Q: What does DFT (r2SCAN) give for GaIn<sub>4</sub>Mg (C2/m)?
A: The elastic constant C<sub>46</sub> is -3.6 GPa.